First-principles data

At the RPBE//rev-vdW-DF2 level, the reaction Al(iPr-amd)Cl* → Al(iPr-amd)* + Cl* on Al-terminated Ni2Al3(10-11) (iPr-amd: N,N'-diisopropylacetamidinate) (remark: this method puts whole depositions too far uphill) shows a surface reaction energy ΔE, each adsorbate in its own cell of 0.18 eV. At the HSE06 ΔSCF on r2SCAN+rVV10 geometries level, a Cl atom (in ClH2Si; bonded to Si) of reacted SiH2Cl2 (split into ClH2Si (on O) and Cl (on In)) on bare bixbyite In2O3(111) (coverage 0.56 per nm²) (remark: its lab check passed, but had no case like this; other products may be lower) shows a Cl 2p3/2 binding energy (referenced to the vacuum level of the adsorbate-free surface, calibrated to one measured line) of 205.74 eV. At the rev-vdW-DF2 level, cyclo[C(CHCH)CH(O)CHCHCH] adsorbed on Rh(100) shows a nearest-neighbour C_ads–Rh_surf distance of 2.03 angstrom, a nearest-neighbour O_ads–Rh_surf distance of 2.04 angstrom, a longest C-C bond length in the adsorbate of 1.52 angstrom and a d(C–O) in the adsorbate of 1.43 angstrom. According to LAK on r2SCAN geometries, a Ga atom (bonded to 4 O; 2.68 Å from the defect) at interstitial H (charge +1; as a hydroxyl; nearest metals Ga at 2.5 Å, Ga at 2.5 Å, Ga at 2.7 Å, Ga at 2.9 Å and Ga at 3.1 Å) in amorphous Ga2O3 (remark: such values missed their lab check; a learned potential made the glass) has a quadrupole interaction constant C_Q of the ⁷¹Ga nucleus of -18.8 MHz. According to RPBE on r2SCAN geometries, one impact of a neutral 35 eV Ar atom on adsorbate-free Mo(110) (normal incidence, aimed at a point 0.1 Å from the middle of the widest gap between the top atoms, trajectory passing 1.56 Å and 1.72 Å from two topmost Mo atoms, slab at 0 K, at peak force on the projectile) (remark: not checked against measurements; one trajectory, not a mean) has an E_pot relative to the resting slab plus the isolated projectile of 18.75 eV. At the r2SCAN level, Li on Ga's site next to Sn on Ga's site in wurtzite GaN (P63mc) (charge -1) (remark: such values missed their lab check, which had only other elements) shows an initial-state Ga 2p core-level binding-energy shift relative to the perfect crystal, averaged over 2 atoms 3.5 Å from the defect center of -0.64 eV, an initial-state Ga 2p core-level binding energy shift relative to the pristine crystal for an atom 3.9 Å from the defect center of -0.57 eV, an initial-state Ga 2p core-level binding-energy shift relative to the perfect crystal, averaged over 2 atoms 4.1 Å from the defect center of -0.67 eV and an initial-state Ga 2p core-level binding-energy shift relative to the perfect crystal, averaged over 2 atoms 4.5 Å from the defect center of -0.67 eV. At the r2SCAN level, an In atom (neighbours O at 2.14, 2.25, 2.25, 2.41 and 2.57 Å; H at 1.75 Å; nearest metal Zn at 3.06 Å; 1.75 Å from the defect) at an O vacancy holding one H (charge -1; as H on metal; the missing O was bonded to 4 In; nearest metals In at 2.0 Å, In at 2.5 Å, In at 2.5 Å, Ga at 2.7 Å and In at 3.2 Å) in In-Ga-Zn oxide (amorphous, 10:1:1 metal atomic ratio) (remark: not checked against measurements; a learned potential made the glass; it may ionize in a larger cell; metals trap two of the electrons, and in HSE06 such forms are almost never as stable as charge +1; includes a lasting rearrangement of the glass; without the cell's charged background, about 0.2 eV higher per unit of positive charge; with the core hole its sign may differ) shows an initial-state In 1s binding energy relative to the average for indium in the defect-free film of 0.46 eV and a ΔE_B(In 1s, initial state) with respect to the same site in the defect-free cell of -0.30 eV. At the RPBE on rescaled r2SCAN geometries level, a freestanding 1.09-nm-thick (112)-oriented thin film of tetragonal NbP (I4_1md) (10 atomic planes, different top and bottom terminations (top: Nb), ordered array of 3.4 N adatoms per nm² on the upper surface) (remark: functionals differ widely on its moments) shows a maximum atomic magnetic moment of 0.15 μB, a minimum local magnetic moment (negative if antiparallel to the largest) of -0.02 μB and a summed site magnetic moments Σm_i per 21-atom cell of 0.18 μB. According to PBEsol on r2SCAN+rVV10 geometries, a ferroelectric Pca2_1 Hf0.5Zr0.5O2(001) film sandwiched between Ta-terminated TaN(111) electrodes under short-circuit conditions (abrupt-interface monodomain model, ordered alloy 8 cation planes thick, TaN (rock salt) epitaxially strained to the film, P vs. cubic fluorite, added N coverage of 1/2 per outermost cation at the upper interface, P toward the upper interface) (remark: the same calculation in HSE06 missed its lab check; an electrode reconstructed; the film became distorted at an interface) has an n-type SBH (polarization away from the interface) of 0.90 eV, a φ_Bn at the interface where P points from the film into the electrode of 0.76 eV, an E_F − E_V at the interface that the polarisation points away from of 3.13 eV and a p-type SBH (polarization into the interface) of 3.27 eV. According to r2SCAN on HSE06 geometries, rhodium replacing silicon in 4H-SiC (P6_3mc) (4H polytype, charge 0, spin 1/2, on the hexagonal site of Si, about Cs symmetry, nucleus: C with 3 Si at 1.86 to 1.89 Å and 1 Rh at 1.98 Å, 1.98 Å from the atom with the most spin) (remark: in a test radical the isotropic part was over 25% off the all-electron value) has an isotropic ¹³C hyperfine coupling constant of 3.29 MHz and a ¹³C anisotropic hyperfine parameter b (A∥ = a + 2b) of 5.78 MHz. According to r2SCAN+rVV10, Be and Zr co-doped wurtzite GaN (16.7% and 16.7% of cation sites, respectively) (zero stress, one Ga32Be8Zr8N48 SQS supercell, coherent switching path through the planar layered-hexagonal structure) has an anion switching displacement relative to the cations (mean) of 1.181 angstrom and an effective charge per anion over the polarization reversal path of -2.95 e. At the HSE06 on r2SCAN+rVV10 geometries level, antipolar Pbca-Hf0.5Zr0.5O2 with 6.25% of the host cations replaced by europium and 1.56% of the oxygen sites left vacant to compensate (zero external stress, random alloy modelled by one Hf15Zr15Eu2O63 SQS) (remark: not checked against measurements; 4f levels left out) shows a computed energy band gap (counting any defect levels) of 5.03 eV. According to r2SCAN ΔSCF on r2SCAN+rVV10 geometries, a surface Co atom (bonded to H and 9 Co; level with the adsorbate-free surface's top heavy atom; one of 2 alike) beside the adsorbed product of the step OMe* → H2C=O* + H* (earlier: OMe is adsorbed alone) on bare Co(0001) slab (θ = 1.19 nm⁻²) (remark: the product may have lower forms; about the mean of a spin-split line) has an E_B(Co 2p3/2) − E_B(substrate Co 2p3/2) of -0.09 eV, a Co 2p3/2 initial-state shift vs. the substrate line of -0.08 eV and a Co 2p3/2 final-state shift vs. the substrate line of -0.01 eV. According to r2SCAN on HSE06 geometries, Ga on Zr's site next to Hf on Zr's site in monoclinic ZrO2 (P21/c) (charge 0, spin 1/2, about C1 symmetry, nucleus: O with 1 Ga at 1.91 Å and 2 Zr at 2.03 to 2.15 Å, 2.74 Å from the atom with the most spin) (remark: a lower, rearranged state exists; in a test radical the isotropic part was over 25% off the all-electron value) has an a_iso(¹⁷O) of -5.33 MHz and a ¹⁷O anisotropic hfi parameter (A∥ − a)/2 of -5.50 MHz. At the rev-vdW-DF2 with spin-orbit coupling level, a GaS monolayer on a polar CuGaP2Se6 monolayer (√3×√3 GaS on the Cu side of the 1×1 polar layer, rotated 30°, polar layer strained to match and polarized toward the interface) (remark: not checked against measurements) shows a valence-band maximum (VBM) referenced to the upper vacuum level, at the zone-folded Γ point of the supercell of -5.378 eV, a proportion of the valence-band-edge state localised in layer 1 from the bottom of 100 %, a proportion of the valence-band-edge state localised in layer 2 from the bottom of 0.00 %, a lowest conduction band energy (at Γ of the folded supercell zone) minus the top vacuum energy of -4.559 eV, a CBM weight on layer 1 from the bottom of 86 % and a CBM weight on layer 2 from the bottom of 14 %. At the PBEsol on HSE06 geometries level, a complex of substitutional selenium and substitutional gold in c-Si (charge +1, spin 1, about C3v symmetry, nucleus: Si with 4 Si at 2.34 to 2.36 Å, 3.86 Å from the atom with the most spin, mean of 6 alike) (remark: the ground state is unsure) shows a site spin magnetisation (Voronoi-cell integration) of 0.044 electrons.